DFT results

At the r²SCAN level, monoclinic WAlKO5 [C2/c, no. 15] shows an electrons per atom (filled shells, K 3p) of 5.9, a band centre from the valence band top (filled shells, K 3p) of -10.42 eV, an electrons per atom (filled shells, Al 3p) of 0.6, a band centre from the valence band top (filled shells, Al 3p) of -3.18 eV, an electrons per atom (filled shells, W 5d) of 3.0 and a band centre from the valence band top (filled shells, W 5d) of -4.16 eV.
According to r2SCAN+U, triclinic Sn2PuInCl8 [P-1, no. 2] has an electrons per atom (filled shells, In 5s) of 1.9, a band centre from the valence band top (filled shells, In 5s) of -2.02 eV, an electrons per atom (filled shells, In 5p) of 0.7, an electrons per atom (filled shells, Pu 6d) of 1.7, an electrons per atom (filled shells, Pu 5f) of 5.2 and a band centre from the valence band top (filled shells, Pu 5f) of -0.80 eV.
At the r2SCAN+rVV10 level, Cs6AuH3Br2 [C2/m] shows an electrons per atom (filled shells, Cs 5p) of 6.0, a band centre from the valence band top (filled shells, Cs 5p) of -8.07 eV, an electrons per atom (filled shells, Au 5d) of 10, a band centre from the valence band top (filled shells, Au 5d) of -1.81 eV, an electrons per atom (filled shells, H 1s) of 1.6 and a band centre from the valence band top (filled shells, H 1s) of -0.19 eV.
At the r²SCAN level, hexagonal GaMoTiC [P63mc, no. 186] shows an electrons per atom (filled shells, Ti 3d) of 2.9, a band centre from the Fermi level (filled shells, Ti 3d) of -2.78 eV, an electrons per atom (filled shells, Mo 4d) of 5.1, a band centre from the Fermi level (filled shells, Mo 4d) of -3.32 eV, an electrons per atom (filled shells, Ga 4s) of 1.2 and a band centre from the Fermi level (filled shells, Ga 4s) of -6.50 eV.
At the r2SCAN+rVV10 level, monoclinic C17H17N3O2S [P21, no. 4] shows an electrons per atom (filled shells, C 2p) of 2.9, a band centre from the valence band top (filled shells, C 2p) of -4.26 eV, an electrons per atom (filled shells, H 1s) of 0.7, a band centre from the valence band top (filled shells, H 1s) of -5.16 eV, an electrons per atom (filled shells, O 2p) of 4.8 and a band centre from the valence band top (filled shells, O 2p) of -3.16 eV.
At the r2SCAN+rVV10 level, monoclinic V2NiSe6 [C2/m, no. 12] shows an electrons per atom (filled shells, Ni 3d) of 8.7, a band centre from the Fermi level (filled shells, Ni 3d) of -2.00 eV, an electrons per atom (filled shells, V 3d) of 3.9, a band centre from the Fermi level (filled shells, V 3d) of -2.32 eV, an electrons per atom (filled shells, Se 4p) of 4.3 and a band centre from the Fermi level (filled shells, Se 4p) of -3.37 eV.
According to r²SCAN, tetragonal In3Hf2 [P4/m, no. 83] has an electrons per atom (filled shells, Hf 5d) of 3.2, a band centre from the Fermi level (filled shells, Hf 5d) of -1.89 eV, an electrons per atom (filled shells, In 5s) of 1.0, a band centre from the Fermi level (filled shells, In 5s) of -6.16 eV, an electrons per atom (filled shells, In 5p) of 2.2 and a band centre from the Fermi level (filled shells, In 5p) of -3.42 eV.
At the r2SCAN+U level, InCrO3 [Pnma] shows an electrons per atom (filled shells, In 5s) of 0.6, a band centre from the valence band top (filled shells, In 5s) of -5.58 eV, an electrons per atom (filled shells, In 5p) of 0.7, a band centre from the valence band top (filled shells, In 5p) of -4.15 eV, an electrons per atom (filled shells, Cr 3d) of 4.1 and a band centre from the valence band top (filled shells, Cr 3d) of -2.14 eV.
At the r²SCAN level, tetragonal Ni4Fe5 [I4/mmm, no. 139] shows an electrons per atom (filled shells, Fe 3d) of 6.7, a band centre from the Fermi level (filled shells, Fe 3d) of -2.96 eV, an electrons per atom (filled shells, Ni 3d) of 8.8 and a band centre from the Fermi level (filled shells, Ni 3d) of -2.38 eV.
According to r²SCAN, Ho5In3 [I4/mcm] has an electrons per atom (filled shells, Ho 5d) of 2.0, a band centre from the Fermi level (filled shells, Ho 5d) of -1.49 eV, an electrons per atom (filled shells, In 5s) of 1.1, a band centre from the Fermi level (filled shells, In 5s) of -5.67 eV, an electrons per atom (filled shells, In 5p) of 2.6 and a band centre from the Fermi level (filled shells, In 5p) of -1.67 eV.
According to r2SCAN+U, orthorhombic IrSc2CoO8 [Cmmm, no. 65] has an electrons per atom (filled shells, Co 3d) of 6.8, a band centre from the Fermi level (filled shells, Co 3d) of -5.04 eV, an electrons per atom (filled shells, Sc 3d) of 1.1, a band centre from the Fermi level (filled shells, Sc 3d) of -3.31 eV, an electrons per atom (filled shells, Ir 5d) of 5.9 and a band centre from the Fermi level (filled shells, Ir 5d) of -5.60 eV.
At the r²SCAN level, Ni15SnGe4 [P4/mmm] shows an electrons per atom (filled shells, Ge 4s) of 1.5, a band centre from the Fermi level (filled shells, Ge 4s) of -9.79 eV, an electrons per atom (filled shells, Ge 4p) of 3.0 and a band centre from the Fermi level (filled shells, Ge 4p) of -4.94 eV.